DFT results

crystal & symmetry & system & theory & result \\
\hline
Ti$_2$TaAl$_3$ & #65 & - & N12 & density of states within about 0.2 eV of the Fermi energy 0.675 states/eV per atom \\
Pt3SiGe & Cmcm & - & HSE06 & ΔE$_f$ -0.7 eV atom⁻¹ \\
Mg3Cd2HgS6 & P3m1 & - & vdW-DF & harmonic average of the effective mass of holes over crystal directions 0.486 m0 \\
Na$_3$Ag$_2$AuF$_6$ & #12 & - & PBEsol & mass per unit volume 5.506 g cm⁻³; mean nearest-neighbor separation 2.081 Å; lattice constant a 5.633 Å; lattice parameter b 9.748 Å; cell length c 6.806 Å; conventional unit cell angle β 105.9 deg \\
Sc$_6$TaO$_{12}$ & #148 & - & PBEsol & average volume per atom 11 Å³/atom \\
Co$_6$ZnGaSi$_4$ & #191 & - & HSE06 & degree of spin polarisation around E$_F$ -25.86 % \\
AgCuAl2O4 & P-6m2 & -3.6% biaxial strain in the (0001) plane, other dimensions held & M06-SX & calculated smallest valence-to-conduction band gap at the same k-point 3.850 eV \\
Zn$_2$Ga$_3$InO$_8$ & #166 & - & PBEsol & effective mass of electrons 0.22 m0 \\